Relaxed structures from a DFT study of S on Si's site next to Te on Si's site in Si (Fd-3m)

They can include metastable forms, forms that only their symmetry keeps from distorting, and reference structures, such as a clean host or a free molecule. Many lattices were held, and may come from another functional. Learned potentials proposed many of the starting structures, and made any amorphous part.

A supercell with the defect (1 S, 62 Si and 1 Te atoms), relaxed in r2SCAN:
64
Lattice="10.8884 0 0 0 0 10.8885 0 -10.8885 0" pbc="T T T"
Si 0.7 -10.219 0.698
Si 6.131 -10.202 0.673
Si 3.409 -7.462 0.654
Si 8.84 -7.492 0.689
Si 0.668 -4.776 0.708
Si 6.114 -4.743 0.699
Si 3.392 -2.052 0.694
Si 8.871 -2.034 0.653
Si 4.775 -8.788 1.982
Si 10.228 -8.849 2.042
Si 2.053 -6.137 2.038
Si 7.484 -6.105 2.042
Si 10.196 -3.391 2.038
Si 7.545 -0.668 1.982
Si 4.752 -3.383 2.068
Si 2.059 -0.692 2.067
Si 3.389 -10.11 3.302
Si 6.224 -2.052 3.303
Si 8.854 -10.202 3.396
Si 0.703 -7.505 3.41
Si 6.13 -7.478 3.397
Si 3.404 -4.785 3.398
Si 8.827 -4.741 3.41
Si 0.658 -2.04 3.398
S 5.257 -0.189 4.27
Si 10.218 -6.114 4.737
Si 1.893 -3.55 4.682
Si 2.061 -8.873 4.775
Si 7.544 -8.789 4.75
Si 4.761 -6.134 4.769
Si 7.46 -3.382 4.775
Si 10.198 -0.682 4.769
Si 0.659 -10.199 6.127
Si 6.225 -10.11 6.138
Si 3.393 -7.499 6.137
Si 8.873 -7.46 6.114
Si 6.133 -4.785 6.127
Te 3.391 -2.051 6.137
Si 8.834 -2.052 6.137
Si 0.634 -4.81 6.168
Si 4.754 -8.873 7.468
Si 10.196 -8.84 7.477
Si 2.028 -6.148 7.5
Si 7.493 -6.137 7.476
Si 10.185 -3.417 7.5
Si 7.461 -0.691 7.469
Si 4.846 -3.55 7.635
Si 1.893 -0.599 7.634
Si 8.828 -10.214 8.825
Si 6.119 -7.504 8.825
Si 3.402 -10.201 8.869
Si 0.667 -7.509 8.862
Si 3.359 -4.81 8.893
Si 8.824 -4.777 8.862
Si 0.634 -2.086 8.894
Si 6.132 -2.042 8.87
Si 2.048 -8.845 10.22
Si 7.486 -8.847 10.19
Si 4.787 -6.116 10.196
Si 10.205 -6.127 10.214
Si 2.028 -3.416 10.232
Si 7.488 -3.396 10.22
Si 4.76 -0.684 10.218
Si 10.216 -0.657 10.196

A supercell with the defect (1 S, 62 Si and 1 Te atoms), relaxed in HSE06:
64
Lattice="10.8884 0 0 0 0 10.8885 0 -10.8885 0" pbc="T T T"
Si 0.701 -10.219 0.699
Si 6.13 -10.202 0.674
Si 3.41 -7.463 0.655
Si 8.84 -7.493 0.689
Si 0.667 -4.776 0.708
Si 6.114 -4.742 0.699
Si 3.392 -2.052 0.694
Si 8.87 -2.034 0.655
Si 4.776 -8.789 1.983
Si 10.228 -8.849 2.042
Si 2.053 -6.136 2.038
Si 7.484 -6.105 2.042
Si 10.196 -3.391 2.038
Si 7.544 -0.667 1.982
Si 4.752 -3.383 2.068
Si 2.06 -0.693 2.066
Si 3.391 -10.111 3.302
Si 6.223 -2.05 3.304
Si 8.853 -10.203 3.396
Si 0.703 -7.505 3.41
Si 6.129 -7.479 3.397
Si 3.404 -4.785 3.398
Si 8.827 -4.74 3.41
Si 0.658 -2.039 3.398
S 5.256 -0.19 4.271
Si 7.543 -8.79 4.75
Si 10.218 -6.114 4.737
Si 1.894 -3.548 4.683
Si 2.062 -8.872 4.775
Si 4.762 -6.133 4.768
Si 7.461 -3.382 4.775
Si 10.198 -0.682 4.768
Si 0.659 -10.2 6.125
Si 6.224 -10.111 6.136
Si 3.393 -7.498 6.136
Si 8.871 -7.461 6.114
Si 6.133 -4.784 6.125
Te 3.388 -2.054 6.14
Si 8.835 -2.052 6.137
Si 0.633 -4.811 6.169
Si 4.754 -8.872 7.467
Si 10.196 -8.84 7.476
Si 2.028 -6.148 7.5
Si 7.493 -6.136 7.476
Si 10.185 -3.417 7.501
Si 7.462 -0.691 7.468
Si 4.845 -3.548 7.633
Si 1.894 -0.6 7.633
Si 8.828 -10.214 8.824
Si 6.119 -7.504 8.824
Si 3.403 -10.201 8.868
Si 0.667 -7.509 8.862
Si 3.359 -4.81 8.893
Si 8.823 -4.777 8.862
Si 0.634 -2.086 8.894
Si 6.132 -2.041 8.869
Si 2.049 -8.844 10.22
Si 7.486 -8.847 10.189
Si 4.787 -6.116 10.196
Si 10.205 -6.128 10.214
Si 2.028 -3.416 10.232
Si 7.488 -3.395 10.22
Si 4.761 -0.683 10.218
Si 10.217 -0.657 10.196

A supercell with the defect (1 S, 62 Si and 1 Te atoms), relaxed in PBEsol:
64
Lattice="10.8884 0 0 0 0 10.8885 0 -10.8885 0" pbc="T T T"
Si 3.415 -7.454 0.644
Si 8.879 -2.029 0.645
Si 0.704 -10.219 0.703
Si 6.128 -10.204 0.677
Si 8.836 -7.496 0.693
Si 0.663 -4.781 0.715
Si 6.114 -4.74 0.705
Si 3.386 -2.058 0.696
Si 10.226 -8.853 2.045
Si 4.773 -8.787 1.981
Si 2.055 -6.14 2.037
Si 7.48 -6.107 2.046
Si 10.192 -3.39 2.038
Si 7.548 -0.669 1.979
Si 4.744 -3.387 2.074
Si 2.054 -0.701 2.071
Si 3.384 -10.113 3.302
Si 6.223 -2.056 3.304
Si 8.851 -10.205 3.399
Si 0.706 -7.51 3.408
Si 6.125 -7.481 3.4
Si 3.399 -4.789 3.404
Si 8.822 -4.738 3.409
Si 0.653 -2.044 3.404
S 5.308 -0.136 4.218
Si 10.229 -6.104 4.728
Si 1.9 -3.542 4.695
Si 2.058 -8.878 4.781
Si 7.544 -8.788 4.752
Si 4.758 -6.138 4.773
Si 7.455 -3.386 4.782
Si 10.193 -0.685 4.773
Si 0.655 -10.204 6.131
Si 6.223 -10.112 6.143
Si 3.387 -7.501 6.141
Si 8.88 -7.453 6.108
Si 6.129 -4.788 6.131
Si 8.831 -2.057 6.142
Te 3.441 -2.002 6.086
Si 0.636 -4.808 6.18
Si 4.746 -8.877 7.472
Si 10.193 -8.839 7.475
Si 2.022 -6.154 7.507
Si 7.493 -6.14 7.475
Si 10.178 -3.424 7.507
Si 7.456 -0.698 7.473
Si 4.836 -3.539 7.625
Si 1.903 -0.611 7.624
Si 8.824 -10.213 8.821
Si 6.12 -7.509 8.821
Si 3.398 -10.206 8.872
Si 0.661 -7.515 8.867
Si 3.35 -4.805 8.888
Si 8.816 -4.783 8.868
Si 0.64 -2.098 8.888
Si 6.127 -2.045 8.875
Si 7.483 -8.85 10.191
Si 2.049 -8.845 10.223
Si 4.796 -6.104 10.185
Si 10.202 -6.13 10.219
Si 2.022 -3.424 10.237
Si 7.488 -3.395 10.224
Si 4.756 -0.686 10.224
Si 10.228 -0.65 10.184

A supercell with the defect (1 S, 62 Si and 1 Te atoms), relaxed in RPBE:
64
Lattice="10.8884 0 0 0 0 10.8885 0 -10.8885 0" pbc="T T T"
Si 3.413 -7.456 0.646
Si 8.878 -2.031 0.646
Si 0.702 -10.218 0.702
Si 6.129 -10.203 0.675
Si 8.838 -7.495 0.692
Si 0.665 -4.779 0.712
Si 6.115 -4.74 0.703
Si 3.388 -2.056 0.696
Si 10.227 -8.851 2.044
Si 4.773 -8.786 1.981
Si 2.053 -6.14 2.037
Si 7.481 -6.106 2.045
Si 10.192 -3.391 2.037
Si 7.548 -0.669 1.979
Si 4.747 -3.387 2.071
Si 2.054 -0.698 2.069
Si 3.38 -10.108 3.298
Si 6.227 -2.06 3.3
Si 8.852 -10.204 3.398
Si 0.705 -7.507 3.41
Si 6.127 -7.48 3.399
Si 3.401 -4.789 3.402
Si 8.824 -4.739 3.41
Si 0.653 -2.043 3.401
S 5.289 -0.156 4.238
Si 10.226 -6.106 4.732
Si 1.897 -3.545 4.69
Si 2.056 -8.876 4.779
Si 7.544 -8.787 4.752
Si 4.758 -6.138 4.773
Si 7.457 -3.387 4.78
Si 10.193 -0.685 4.772
Si 0.656 -10.203 6.129
Si 6.229 -10.108 6.148
Si 3.389 -7.502 6.14
Si 8.878 -7.455 6.111
Si 6.13 -4.788 6.129
Si 8.832 -2.055 6.14
Te 3.429 -2.013 6.096
Si 0.636 -4.808 6.177
Si 4.75 -8.876 7.473
Si 10.193 -8.84 7.476
Si 2.024 -6.153 7.505
Si 7.493 -6.14 7.475
Si 10.181 -3.421 7.505
Si 7.459 -0.696 7.475
Si 4.838 -3.543 7.628
Si 1.9 -0.607 7.627
Si 8.826 -10.213 8.823
Si 6.12 -7.507 8.823
Si 3.399 -10.205 8.872
Si 0.663 -7.513 8.865
Si 3.352 -4.806 8.89
Si 8.819 -4.782 8.865
Si 0.638 -2.093 8.89
Si 6.128 -2.044 8.873
Si 2.048 -8.845 10.222
Si 7.484 -8.849 10.191
Si 4.794 -6.107 10.189
Si 10.203 -6.13 10.217
Si 2.024 -3.421 10.236
Si 7.488 -3.396 10.222
Si 4.757 -0.686 10.222
Si 10.225 -0.651 10.188
